Simulation summary

monoclinic Ti2Nb5 (space group C2/m, No. 12) / MACE-MPA-0 (machine-learned potential) / formation energy: 0.0 eV per atom
tetragonal Nb8In (space group I4/mmm, No. 139) / PET-OMAD-S (machine-learned potential) / lowest optical phonon at the zone centre (negative if imaginary): 70.07 cm⁻¹
hexagonal Zr3Ti3Sn2Pb (space group P-62m, No. 189) / HSE06 / formation energy: -0.4 eV per atom
tetragonal Sr2Pd4ZnPb3 (space group P-4m2, No. 115) / HSE12s / lowest optical phonon at the zone centre (negative if imaginary): -28.31 cm⁻¹
Ge2SeTe, sheet, +3% uniaxial strain along a shortest lattice vector, other dimensions held / MS0 / electron effective mass: 0.11 electron masses
rhombohedral Sr4P2ClI (space group R-3m, No. 166) / PBEsol / formation energy: -1.6 eV per atom
monoclinic BiSbSi2O7 (space group C2, No. 5) / QSGW / calculated smallest direct gap: 4.654 eV / median energy of the optical transitions: 10.22 eV
cubic FeCu2Ga (space group Fm-3m, No. 225), at 6 GPa / PBEsol / magnetic moment: 0.7 μB per atom
rhombohedral MgLa2SiO6 (space group R-3, No. 148), -3.6% biaxial strain in the (0001) plane, other dimensions held / AM05 / calculated band gap: 3.7 eV
FeCuAl (space group P4/nmm), spins 90° spiral / WC / magnetic moment: 0.0 μB per atom
VO2 (space group Fmm2), on the lattice of TaO2 / r2SCAN+D3(BJ) / magnetic moment: 0.3 μB per atom
hexagonal LaCdGa (space group P63/mmc, No. 194) / PBEsol (remark: without LO-TO splitting) / highest zone-center phonon: 179 cm⁻¹
monoclinic YInCl6 (space group C2/c, No. 15) / r2SCAN+D3(BJ) / electron effective mass: 1.03 electron masses
orthorhombic BAlPSb (space group I212121, No. 24) / PET-OMat-S (machine-learned potential) / volume: 19 Å³ per atom
orthorhombic PbAl2ZrO6 (space group Amm2, No. 38) / CAM-B3LYP / onset of strong absorption (10 per μm): 8.471 eV / reflectance at 589 nm: 9.300 % / refractive index at 589 nm: 1.877 / extinction coefficient at 589 nm: 0.000 / refractive index at 193 nm: 2.105 / extinction coefficient at 193 nm: 0.000
rhombohedral Al7P2As3Bi2 (space group R3m, No. 160), +1.6% biaxial strain in the (0001) plane / r2SCAN / strain normal to the (0001) plane: -0.751 %
CsCl-type CoSi (space group Pm-3m), -3% biaxial strain in the (001) plane / WC / magnetic moment: 0.2 μB per atom
orthorhombic PdCu (space group Pmmn, No. 59) / EAM (force field) / bulk modulus: 154 GPa
MnAu2Ga (space group Fm-3m) / LDA+SOC / magnetic moment: 1.0 μB per atom
tetragonal Sn5Ge3O8 (space group P4mm, No. 99), +0.75% biaxial strain in the (001) plane / rev-vdW-DF2 / calculated smallest direct gap: 0.813 eV
cubic Pb2SnTiO6 (space group Fm-3m, No. 225) / PBEsol / elastic constant C44: 31.05 GPa / Poisson's ratio (Hill average): 0.374 / longitudinal speed of sound in a polycrystal: 5.231 km/s / transverse speed of sound in a polycrystal: 2.347 km/s / elastic Debye temperature: 337.1 K
Ti2CoMg (space group F-43m) / LDA / volume: 14 Å³ per atom
tetragonal FePt6Ni (space group P4/mmm, No. 123) / optB88-vdW / density of states within about 0.4 eV of the Fermi level: 1.252 states/eV per atom / spin polarisation near the Fermi level: -15.57 % / largest spin moment on one atom: 3.188 μB
trigonal Ga4Al4Te3SeS4 (space group P3m1, No. 156), -1.5% uniaxial strain along [11-20] / rev-vdW-DF2 (remark: doubtful) / hole mass (harmonic mean over directions): 0.260 m_e